r2SCAN+rVV10 gives K2AgAu2 (space group Immm, #71) a ρ_calc of 7.22 g cm⁻³, a decomposition energy ΔE_d (compound minus competing phases) of 5 meV per atom, a crystal binding energy relative to isolated atoms of 2.74 eV/atom and a density of states at the Fermi level of 0.23 per eV per atom.

r²SCAN predicts that DySb (space group Fm-3m, #225) has a ρ_calc of 7.97 g cm⁻³, a decomposition energy ΔE_d (compound minus competing phases) of -308 meV per atom and a density of states at the Fermi level of 0.11 per eV per atom.

r²SCAN predicts that BaBO3 (space group Pnma) has a ρ_calc of 4.11 g cm⁻³, a decomposition energy ΔE_d (compound minus competing phases) of 122 meV per atom and a crystal binding energy relative to isolated atoms of 5.91 eV/atom.

r²SCAN gives BeTiBO4 (space group Pnma) a ρ_calc of 3.81 g cm⁻³, a decomposition energy ΔE_d (compound minus competing phases) of 170 meV per atom and a crystal binding energy relative to isolated atoms of 6.47 eV/atom.

r2SCAN+rVV10 predicts that BaSn2F6·H2O (space group P-1, #2) has a ρ_calc of 4.66 g cm⁻³, a decomposition energy ΔE_d (compound minus competing phases) of 20 meV per atom and a crystal binding energy relative to isolated atoms of 4.38 eV/atom.

r²SCAN gives Sr4Ru3O10 (space group Cmce) a ρ_calc of 6.20 g cm⁻³, a decomposition energy ΔE_d (compound minus competing phases) of -1 meV per atom, a crystal binding energy relative to isolated atoms of 5.38 eV/atom and a density of states at the Fermi level of 0.16 per eV per atom.

r²SCAN predicts that YBi3O6 (space group Ia-3, #206) has a ρ_calc of 8.17 g cm⁻³, a decomposition energy ΔE_d (compound minus competing phases) of 101 meV per atom and a crystal binding energy relative to isolated atoms of 4.65 eV/atom.

r²SCAN predicts that Y2Sc2Te3Se2S2 (space group P2/m, #10) has a ρ_calc of 4.48 g cm⁻³, a decomposition energy ΔE_d (compound minus competing phases) of 64 meV per atom and a crystal binding energy relative to isolated atoms of 4.85 eV/atom.

r²SCAN predicts that Ta4CrSi3 (space group I4/mcm, #140) (no spin) has a ρ_calc of 11.94 g cm⁻³, a crystal binding energy relative to isolated atoms of 6.71 eV/atom and a density of states at the Fermi level of 0.638 per eV per atom.

r2SCAN+rVV10 predicts that ordered Cs0.5Li5.5BP3O8 (space group Imm2, #44) has a ρ_calc of 2.42 g cm⁻³, a decomposition energy ΔE_d (compound minus competing phases) of 116 meV per atom and a crystal binding energy relative to isolated atoms of 4.97 eV/atom.

r²SCAN gives Mg3AlN3 (space group R3m, #160) a ρ_calc of 2.85 g cm⁻³, a decomposition energy ΔE_d (compound minus competing phases) of 71 meV per atom and a crystal binding energy relative to isolated atoms of 4.35 eV/atom. Experimentally, Mg3AlN3 (hexagonal) has a density of 2.8 g/cm³.

r2SCAN+rVV10 predicts that 2H-WTe2 has a ρ_calc of 9.46 g cm⁻³, a decomposition energy ΔE_d (compound minus competing phases) of 30 meV per atom and a crystal binding energy relative to isolated atoms of 4.55 eV/atom. Measurements on WTe2 (Pmn21) find a density of 9.4 g/cm³.